Computed values

| crystal | symmetry | theory | heat of formation [eV per atom] |
|---|---|---|---|
| orthorhombic AlZn3CuTe5 | No. 20 | r²SCAN | -0.51 |